formula & functional & remark & result \\
\hline
a-Si$_{0.696}$C$_{0.109}$N$_{0.196}$:H (8 at.% H, ρ = 2.535 g/cm³) & r2SCAN+rVV10 & a learned potential made the glass; this method failed its lab check; its conductivities tend to be low & thermal conductivity at 100 K from Allen-Feldman theory 0.410 W m-1 K-1; thermal conductivity at 150 K from Allen-Feldman theory 0.583 W m-1 K-1; thermal conductivity at 200 K from Allen-Feldman theory 0.694 W m-1 K-1; thermal conductivity at 250 K from Allen-Feldman theory 0.765 W m-1 K-1; thermal conductivity at 400 K from Allen-Feldman theory 0.869 W m-1 K-1; thermal conductivity at 500 K from Allen-Feldman theory 0.899 W m-1 K-1 \\
amorphous zirconium lanthanum hafnium titanium oxide (La/(Zr+La+Hf+Ti) = 0.23, Hf/(Zr+La+Hf+Ti) = 0.12, Ti/(Zr+La+Hf+Ti) = 0.12) & r2SCAN+rVV10 & a learned potential made the glass; this method failed its lab check; its conductivities tend to be low & thermal conductivity at 600 K from Allen-Feldman theory 1.04 W m-1 K-1 \\
amorphous Nb67Ti20Pb13 oxide & r2SCAN+rVV10 & a learned potential made the glass; this method failed its lab check; its conductivities tend to be low & thermal conductivity at 100 K from Allen-Feldman theory 0.360 W m-1 K-1; thermal conductivity at 150 K from Allen-Feldman theory 0.497 W m-1 K-1; thermal conductivity at 200 K from Allen-Feldman theory 0.596 W m-1 K-1; thermal conductivity at 250 K from Allen-Feldman theory 0.668 W m-1 K-1; thermal conductivity at 400 K from Allen-Feldman theory 0.789 W m-1 K-1; thermal conductivity at 500 K from Allen-Feldman theory 0.828 W m-1 K-1 \\
a-Te-Se-Si (27 at.% Se and 17 at.% Si, balance Te) & r2SCAN+rVV10 & a learned potential made the glass; this method failed its lab check; its conductivities tend to be low & thermal conductivity at 600 K from Allen-Feldman theory 0.121 W m-1 K-1 \\